DFT results

Q: What does HSE06 ΔSCF on r2SCAN geometries give for P substituting for Se complexed with a Se-site vacancy in 2H-tungsten diselenide (2H polytype, at the measured lattice, charge -1, atom: W with 1 P at 2.42 Å and 4 Se at 2.51 to 2.53 Å, 2.4 Å from the defect) (remark: such values missed their lab check, which had only other elements)?
A: The core-level W 4f binding-energy shift (relative to the perfect crystal) is -0.56 eV.